Simulation summary

Crystal & System & Functional & Remark & Result \\
\hline
amorphous SiO2 with 4.1 OH per nm² & band of the C-C stretch of CH3 bonded to C (mixed with the rock of CH3 bonded to C; one mode per cell) at the reacting site before the step O-H* + O-Ru(EtCp)* → (O)2Ru* + EtCpH (earlier: Ru(EtCp)(dmpd) binds at O-H and loses dmpd as Hdmpd; dmpd = 2,4-dimethylpentadienyl), 1.5 nm² cell & rev-vdW-DF2 & one small patch, and a learned potential made the glass & ⟨d⟩ of the stretching bonds 1.530 Å \\
clean Ir(111) & band of the symmetric C-H stretch of CH3 bonded to Ir (one mode per cell) at the reacting site after the step GaMe3 → GaMe2* + Me*, simulation cell of 1.0 nm² & GGA-PBEsol & the product may have lower forms & ⟨d⟩ of the stretching bonds 1.103 Å \\
β-Si3N4(0001) with 6.0 NH2 and 6.0 NH per nm² & band of the N-H stretch of weakly hydrogen-bonded NH2 bonded to Hf and Si (the higher in wavenumber of 2 such; one mode per cell) at the reacting site after the step N-H* + HfBr4 → N-HfBr3* + HBr, 1.5 nm² cell & r2SCAN+rVV10 & the product may have lower forms & ⟨d⟩ of the stretching bonds 1.015 Å; Cartesian force constant of the bonded pair projected onto the bond axis 40.2 eV/Å²; HB length (H...N) 2.26 Å \\
hydroxylated α-Al2O3(0001) (15.3 bridging OH/nm²) & band of the O-H stretch of hydrogen-bonded OH bonded to two Al and Ti (the lower in wavenumber of 2 such; one mode per cell) at the reacting site after the step O-SiMe3* + TiCl4 → O-TiCl3* + SiMe3Cl (earlier: SiMe3(NMe2) binds at O-H and loses NMe2 as HNMe2), simulation cell of 1.4 nm² & r2SCAN+rVV10 & the product may have lower forms & ⟨d⟩ of the stretching bonds 0.983 Å; Cartesian force constant of the bonded pair projected onto the bond axis 39.9 eV/Å²; HB length (H...O) 2.04 Å \\
clean Ru(0001) & band of the C-H stretch of CH3 bonded to N (the 3rd highest in wavenumber of 4 such; 3 modes per cell) at the reacting site after the step Ti(NMe2)4 → Ti(NMe2)3* + NMe2*, simulation cell of 1.0 nm² & r2SCAN+rVV10 & the product may have lower forms & ⟨d⟩ of the stretching bonds 1.107 Å; Cartesian force constant of the bonded pair projected onto the bond axis 25.9 eV/Å² \\
Si(100)-(2×1), with one H on each dimer atom & band of the Hf-N stretch of N bonded to two C and Hf (mixed with the rock of CH3 bonded to C; skeletal bend at N bonded to two C and Hf; one mode per cell) at the reacting site after the step Si-H* + Hf(NEt2)4 → Si-Hf(NEt2)3* + HNEt2, 1.2 nm² cell & rev-vdW-DF2 & the product may have lower forms & ⟨d⟩ of the stretching bonds 2.020 Å \\
bare Rh(111) & band of the N-H stretch of NH bonded to N and two Rh (one mode per cell) at the reacting site after the step N2H4 → NHNH2* + H* (N2H4 dissociates at a bond to H), 1.0 nm² cell & rev-vdW-DF2 & the product may have lower forms & ⟨d⟩ of the stretching bonds 1.029 Å \\